Within HSE06, Mg on B's site next to Mg on B's site in BN [F-43m] (charge -1, spin 1/2, about C2v symmetry, nucleus: N with 2 B at 1.46 Å and 2 Mg at 1.86 Å, with the most spin) is found to have an isotropic ¹⁴N hyperfine coupling a of 19.3 MHz, an axial ¹⁴N hyperfine coupling b (A∥ = a + 2b) of 30.6 MHz, a net spin on the atom (in its Voronoi cell) of 0.556 electrons, a net s spin on the atom (in its PAW sphere) of 0.015 electrons and a net p spin on the atom (in its PAW sphere) of 0.409 electrons.
The Cuᵢ-Lu_Hf complex in monoclinic hafnium dioxide (charge -1, spin 1/2, about C1 symmetry, nucleus: O with 4 Hf at 2.11 to 2.30 Å, 2.87 Å from the atom with the most spin) was studied in HSE06 (remark: this charge is never the stable one), where its isotropic ¹⁷O hyperfine coupling a equals -15.9 MHz, its axial ¹⁷O hyperfine coupling b (A∥ = a + 2b) equals -7.70 MHz, its quadrupole coupling eQVzz/h of ¹⁷O equals -0.49 MHz, its field-gradient asymmetry η equals 0.40, its net spin on the atom (in its Voronoi cell) equals 0.068 electrons and its net s spin on the atom (in its PAW sphere) equals 0.002 electrons.
Within r2SCAN+rVV10, antipolar orthorhombic (Pbca) HfO2 with Se on 1.56% of the anion sites (Hf₃₂O₆₃Se periodic cell, no epitaxial constraint, relaxed lattice) (remark: not checked against measurements) is found to have a shortest edge of the pseudocubic cell of 5.016 Å, a middle edge of the pseudocubic cell of 5.061 Å and a longest edge of the pseudocubic cell of 5.243 Å.
Within r2SCAN on r2SCAN+rVV10 geometries, a surface O atom (bonded to 3 Mo, and to Hf of the adsorbate; 0.2 Å above the adsorbate-free surface's top heavy atom; one of 2 alike) beside reacted Hf(OtBu)4 (split into C12H27HfO3 (on O) and C4H9O (on Mo)) on Mo(110), with half a layer of O in threefold hollows (2×1) (coverage 0.55 per nm²) (remark: other products may be lower) is found to have a Bader charge of O (ground state) of -1.20 e, a Bader charge of O (with the core hole, counting its charge) of -0.81 e and a range of the initial-state O 1s shifts over the like atoms (highest less lowest) of 0.07 eV.
Within LDA on r2SCAN+rVV10 geometries, a shorted capacitor of wurtzite Al0.67Sc0.33N (0001) on Pt(111) and under Hf-ended HfN(111) (8 cation planes thick, ordered alloy with zigzag chains of the rarer cation, fcc Pt and rock-salt HfN strained to fit the film, abrupt single-domain model, polarized away from the top interface) (remark: the same calculation in HSE06 missed its lab check) is found to have an electron barrier (interface that the polarization points away from) of 0.66 eV, an electron barrier (interface that the polarization points toward) of 1.87 eV, a hole barrier (interface that the polarization points away from) of 2.20 eV and a hole barrier (interface that the polarization points toward) of 0.99 eV.
An F atom (bonded to B, and to Ga of the surface) of intact adsorbed BF3 on clean GaN(101̄0) (adsorption density 1.01 nm⁻²) was studied in PBEsol ΔSCF on r2SCAN+rVV10 geometries (remark: its lab check passed, but had no case like this; partly dissociated, with a bond stretched by over 18%), where its core-level F 1s binding energy (from the vacuum level of the adsorbate-free surface, calibrated to one measured line) equals 690.77 eV.
Re_2 cluster on monolayer MoSe₂ (lowest-energy 2D structure, lying flat) was studied in r2SCAN+rVV10 (remark: the flat form isn't level), where its shortest Re-Re distance within the cluster equals 2.14 Å, its shortest distance to a surface Se atom equals 2.42 Å, its net Bader charge on the cluster equals 0.55 e, its net Hirshfeld spin moment on the cluster equals 0.5 μB and its adhesion energy against the free cluster frozen in this shape (positive if bound) equals 1.90 eV.
The band of the symmetric C-H stretch of CH3 bonded to three Ru (one mode per cell) at the reacting site after the step GaMe3 → GaMe2* + Me* on Ru(0001) with no preadsorbed species (1.0 nm² supercell) was studied in rev-vdW-DF2 (remark: not checked against measurements; the product may have lower forms), where its infrared intensity (per cell, field normal to the surface) equals 0.0 km/mol.
Within RPBE//rev-vdW-DF2, the cleavage of one H atom from adsorbed CH₃N to form CH₂N* and H* on the Sc/Si termination of ScSi(010) (axes chosen so that c < a < b) is found to have an activation barrier from the adsorbed reactant of 0.65 eV.
The point defect W_Ge in germanium (at the measured lattice, charge 0, spin 1, about Td symmetry, nucleus: Ge with 4 Ge at 2.45 Å, 4.03 Å from the atom with the most spin, mean of 12 alike) was studied in PBEsol on HSE06 geometries, where its net spin on the atom (in its Voronoi cell) equals 0.019 electrons.
Within optB86b-vdW, a bilayer of GaSe-type Ga2SeTe (Se-Ga-Ga-Te from the bottom) in AbbA CbbC stacking (stacking listed bottom to top, anions in uppercase) (remark: not checked against measurements) is found to have a calculated band gap of 0.89 eV.
An O atom (bonded to 1 In, 2 Ga and 1 Zn at 1.91 to 2.42 Å) in amorphous In-Ga-Zn oxide (In:Ga:Zn = 2:3:1) (defect-free, quenched sample 4) was studied in LAK on r2SCAN geometries (remark: such values missed their lab check; a learned potential made the glass), where its quadrupole coupling C_Q of ¹⁷O equals 2.62 MHz.
The recoil ejection of SiBr from the surface of Br-substituted H:Si(100)-(2×1) (6.8 Br/nm² replacing H, originally one H per dimer atom) (one run with SiBr recoiling as a unit at an initial 16.44 eV along the outward normal, bound to the surface by 3 Si–Si bonds, its Si starting 2.10 Å below the uppermost atom, 1.18 nm² supercell at 0 K) was studied in r2SCAN molecular dynamics, where its magnetic moment within the SiBr's atomic spheres (at 82.05 fs) equals 0.22 μB, its magnetic moment within the SiBr's atomic spheres (at 96.02 fs) equals 0.28 μB, its magnetic moment within the SiBr's atomic spheres (at 110.94 fs) equals 0.17 μB, its magnetic moment within the SiBr's atomic spheres (at 123.7 fs) equals 0.18 μB and its magnetic moment within the SiBr's atomic spheres (at 139.19 fs) equals 0.22 μB.
Within LAK on r2SCAN geometries, an O atom (bonded to 1 In and 3 Zn; 2.88 Å from the defect) at an O vacancy holding one H (charge +1; as H on metal; the missing O was bonded to 2 In and 1 Zn; nearest metals Zn at 1.9 Å, In at 2.2 Å, In at 2.5 Å, Zn at 3.2 Å and In at 3.2 Å) in amorphous InZnO_x (In/Zn = 5/1) (remark: such values missed their lab check; a learned potential made the glass; the sign means little, as η is near 1) is found to have a quadrupole coupling C_Q of ¹⁷O of -2.39 MHz.
Within PBEsol + Landauer transport, the Ni-decorated Σ9 (114)[11̄0] symmetric tilt grain boundary in fcc Rh (replacing Rh, 3.26 solute atoms per nm²) (remark: the same calculation in r2SCAN missed its lab check on pure metals' clean boundaries; what a magnetic solute adds depends strongly on the functional; the functionals differ on the solute's moment; may not be converged; its magnetic state is unsure) is found to have a specific resistance of one spin channel alone (spin up) of 0.844 fΩ m² and a specific resistance of one spin channel alone (spin down) of 0.841 fΩ m².
The Hᵢ-Zr_Al complex in aluminium nitride (charge 0, atom: N with 3 Al at 1.86 to 1.91 Å and 1 Zr at 2.05 Å, 2.1 Å from the defect) was studied in r2SCAN ΔSCF (remark: such values missed their lab check), where its core-level N 1s binding-energy shift (relative to the perfect crystal) equals -0.25 eV, its initial-state part of the N 1s shift (relative to the perfect crystal) equals -0.02 eV and its final-state (screening) part of the N 1s shift (relative to the perfect crystal) equals -0.23 eV.
Within DD-PBE0 on HSE06 geometries, the Va_O-Ca_Al complex in sapphire (aluminium oxide) (charge +2, spin 1/2, about C1 symmetry, nucleus: Al with 6 O at 1.83 to 1.97 Å, 1.89 Å from the atom with the most spin) (remark: the isotropic part lacks core polarization) is found to have an isotropic ²⁷Al hyperfine coupling a of -22.8 MHz and an axial ²⁷Al hyperfine coupling b (A∥ = a + 2b) of 1.14 MHz.
Within rev-vdW-DF2//r2SCAN+rVV10, the etch step *Pt + *OH + HBr(g) → *Pt-Br + H2O(g) (HBr turning OH into H2O; once the site has reacted with 1 HBr) on O(2×2)/Pt(111), ¼ ML in fcc sites (surface unit cell of 1.07 nm²) (remark: not checked against measurements; a higher saddle may lie on the way; its electronic state is in doubt; no saddle was found; the barrier from the intact adsorbed state is unknown) is found to have an overall barrier (largest rise from any state to a later one, desorption included) of 0.38 eV.
The (111) crystal face, with Ti as the outermost atomic layer, of titanium(III) nitride [Fm3̄m] (no reconstruction) was studied in LDA on rescaled PBEsol geometries (remark: not checked against measurements), where its work function equals 4.83 eV.
F on O's site next to F on O's site in cubic Sc2O3 [Ia-3] (charge -2) was studied in r2SCAN (remark: such values missed their lab check), where its initial-state O 1s binding-energy shift from the perfect crystal (one atom 2.3 Å from the defect's centre) equals -0.37 eV, its initial-state O 1s binding-energy shift from the perfect crystal (one atom 2.6 Å from the defect's centre) equals -0.58 eV, its initial-state O 1s binding-energy shift from the perfect crystal (one atom 2.9 Å from the defect's centre) equals -0.65 eV, its initial-state O 1s binding-energy shift from the perfect crystal (one atom 3.0 Å from the defect's centre) equals -0.26 eV, its initial-state O 1s binding-energy shift from the perfect crystal (one atom 3.2 Å from the defect's centre) equals -0.35 eV and its initial-state O 1s binding-energy shift from the perfect crystal (one atom 4.0 Å from the defect's centre) equals -0.25 eV.
Vacancy-mediated titanium diffusion in Al₃Ru₂ [I4/mmm] (Ru sublattice, paired with V_Ru, rich limits at the elemental references or the onset of spontaneous vacancy formation, other compounds not considered) was studied in optB86b-vdW on r2SCAN geometries (remark: the same calculation in r2SCAN missed its lab check; a structure wasn't relaxed in its final electronic state; an upper bound; diffusion in real samples may be far faster), where its activation energy of diffusion with equilibrium vacancies (Ru-rich) equals 5.35 eV and its activation energy of diffusion with equilibrium vacancies (Al-rich) equals 3.67 eV.
Within PBEsol on r2SCAN geometries, the point defect Cu_Mo in AlMo₃ [Pm3̄n] (remark: not checked against measurements) is found to have a solution energy (against bulk Cu and bulk Mo) of 1.78 eV.
Within rev-vdW-DF2, SiHCl3 adsorbed on Si-terminated Mo3Si(110) precovered with 16.3 O per nm² (1.35 nm² cell) (remark: this method missed its lab check on clean surfaces; the surface itself rearranges; the layer rearranges into a lower form than its reference; the search may have missed a lower arrangement of the layer; may include a further rebuilding of the surface; it binds differently on the clean surface) is found to have a change in adsorption energy from the clean surface (positive if weaker) of 0.09 eV.
Within r2SCAN, the 11 non-hydroxyl O atoms (those within 4 Å of the defect) at interstitial H (charge -1; as a hydroxyl; nearest metals In at 2.6 Å, Zn at 2.6 Å, Zn at 2.6 Å, In at 2.7 Å and In at 2.8 Å) in a-InGaZnO (In:Ga:Zn = 2:1:2) (remark: not checked against measurements; a learned potential made the glass; it may ionize in a larger cell; metals trap two of the electrons, and in HSE06 such forms are almost never as stable as charge +1; without the cell's charged background, about 0.2 eV higher per unit of positive charge) is found to have a mean initial-state O 1s binding-energy shift (relative to the same atoms without the defect) of -0.12 eV.
Within HSE06, the Zr_Si-S_O complex in alpha-quartz silicon(IV) oxide (spin-polarized, total moment 1 μB at charge state +1 and 0 μB at charge state 0) (remark: it has rearranged away from the named sites; such energies were too low in their lab check) is found to have a vertical emission energy if radiative (electron capture at charge +1) of 4.08 eV, a vertical photoionization energy (electron release from charge 0) of 7.09 eV, a vertical emission energy if radiative (hole capture at charge 0) of 0.74 eV and a vertical photoionization energy (hole release from charge +1) of 3.74 eV.
the reactant complex of the gas-phase abstraction ScBr3 + SiCl3 → ScBr2 + SiBrCl3 (doublet) was studied in ωB97X-D3(BJ), where its Sc-Br distance (bond that the reaction breaks) equals 2.47 Å, its Sc-Br Mayer bond order (bond that the reaction breaks) equals 0.90, its Si-Br distance (bond that the reaction forms) equals 3.12 Å and its Si-Br Mayer bond order (bond that the reaction forms) equals 0.20.
Within r2SCAN, an extra He atom in amorphous Ta2N (mean over cells, most stable site half filled in equilibrium with ideal He gas) (remark: not checked against measurements; a cell of the glass isn't fully settled; a most stable site has a host atom moved to another place, and a lower one may have been missed; a learned potential made the glass) is found to have a log10 of the gas pressure in bar (25 °C) of 27.5, a log10 of the gas pressure in bar (100 °C) of 23.2 and a log10 of the gas pressure in bar (400 °C) of 15.5.
Within harmonic transition-state theory on RPBE//rev-vdW-DF2, the reaction AlClF* → AlF* + Cl* on Al-terminated D023-ZrAl₃(110) is found to have a log10 of the forward rate constant in s⁻¹ (200 °C) of 9.1, a log10 of the forward rate constant in s⁻¹ (300 °C) of 9.8, a log10 of the forward rate constant in s⁻¹ (400 °C) of 10.3 and a log10 of the backward rate constant in s⁻¹ (300 °C, per site at unit coverages) of 10.9.
Within r2SCAN + T-matrix and Boltzmann transport, the point defect K_Ga in beta-gallia [C2/m] (direction-averaged, octahedral Ga position, defect charge -2, N_defect = 1 x 10^20 cm^-3, carrier scattering of phonons omitted) (remark: this method missed its lab check on dopants that give free carriers; the defect's scattering is probably a little low; probably a little high, from the phonon mesh) is found to have a reduction of the lattice thermal conductivity at 300 K of 23 % and an added thermal resistivity at 300 K of 16 m K/kW.
Within PBEsol on r2SCAN geometries, Sb migration by the vacancy mechanism in NiAl [Pm-3m] (starting from Sb on Ni's site and a vacancy of Ni, whose lowest pair has Sb moved to Al's site, rich limits set by the pure elements or spontaneous vacancies, ignoring other compounds) (remark: the same calculation in r2SCAN missed its lab check; may not be converged with the cell's size; an upper bound; diffusion in real samples may be far faster) is found to have an activation energy of diffusion with equilibrium vacancies (Ni-rich) of 2.94 eV and an activation energy of diffusion with equilibrium vacancies (Al-rich) of 1.82 eV.
The reaction As-As + H2 → As-H + H-As of one molecule with one As-As bond in glassy As₂Se₃ (one bond chosen as typical (2.54 Å), attacked As coordinated by 2 Se and 1 As, leaving As by 2 Se and 1 As, angles to the bond 86°, 96°) was studied in rev-vdW-DF2 on r2SCAN+rVV10 geometries (remark: the same calculation in r2SCAN+rVV10 missed its lab check on reaction energies; a learned potential made the glass), where its reaction energy (from the free gas and the empty glass, negative if favourable) equals 0.41 eV.
A Ga atom (bonded to 6 O; 3.85 Å from the defect) at an O vacancy holding one H (charge +1; as H on metal; the missing O was bonded to 1 In and 2 Ga; nearest metals Ga at 1.7 Å, In at 2.2 Å, Ga at 2.8 Å, Ga at 3.0 Å and Ga at 3.3 Å) in amorphous InGaO_x (In/Ga = 1/5) was studied in HSE06 on r2SCAN geometries (remark: such values missed their lab check; a learned potential made the glass; includes a lasting rearrangement of the glass; the sign means little, as η is near 1), where its quadrupole coupling C_Q of ⁷¹Ga equals -16.9 MHz.